Within DFT (PBEsol), the Σ3 (55-1)/(117)[1-10] asymmetric tilt grain boundary in fcc Cu (laterally clamped tension normal to the boundary at 0 K, bicrystal with 53 sites, least width 2.5 Å, boundary spacing 13 Å, 450 eV energy cutoff, clean bicrystal length as gauge length, tension counted positive) (remark: not fully relaxed) is found to have a normal stress at 15% strain of 10.1 GPa and a normal stress at 18% strain of 8.5 GPa.